DFT results

Task: estimate the r2SCAN+D4 result for MgIn3Ga2O8 [Imm2].
Answer: average DOS within approximately ±0.4 eV of the Fermi level 0.093 states/eV per atom and enthalpy of mixing ΔH_mix from the F4̄3m end members MgGa₅O₈ and MgIn₅O₈ 18.09 meV atom⁻¹

Q: What does r2SCAN+SOC give for rhombohedral CuPtSrZn [R3m] (remark: doubtful: it includes the strain energy of another functional's geometry)?
A: The ΔHf is -0.52 eV atom⁻¹.

Q: What does MACE-MPA-0 (machine-learned potential) give for orthorhombic CaO₆Pb₂Pt [Cmmm] (+4.5% uniaxial strain along [100], other dimensions held) (remark: without LO-TO splitting)?
A: The maximum zone-center phonon frequency (no LO-TO splitting) is 505 cm-1.

Task: estimate the optB86b-vdW result for orthorhombic MnNi₅ [Cmmm] (+2.25% shear strain between [100] and [010]).
Answer: net magnetic moment μ 1.01 μB/atom

Task: estimate the GGA-PBEsol result for rhombohedral CuGeSbTe [R3m].
Answer: elastic stiffness coefficient c13 35.93 GPa, elastic stiffness coefficient c33 103.9 GPa, elastic stiffness coefficient c44 21.40 GPa, Poisson's ratio (Hill) 0.334, polycrystalline longitudinal sound velocity 3.801 km s⁻¹ and transverse acoustic velocity vT in polycrystalline form 1.897 km s⁻¹

Task: estimate the PET-OMAD-S (machine-learned potential) result for MgZrIrGa [F-43m].
Answer: polycrystalline shear modulus in the Voigt-Reuss-Hill approximation 34.18 GPa, Young's modulus (Voigt–Reuss–Hill average) 94.74 GPa, elastic stiffness coefficient c11 149.3 GPa, elastic stiffness coefficient c12 132.9 GPa, elastic stiffness coefficient c44 78.84 GPa and Poisson's ratio (Hill) 0.386

Task: estimate the r²SCAN result for cubic GaMo₆Pt [Pm3̄].
Answer: electron-phonon mass enhancement parameter λ 0.443 and electron mean free path at 300 K 4.119 nm

Task: estimate the HISS result for Al3InPAsSb2 [Amm2].
Answer: electron band mass 0.21 mₑ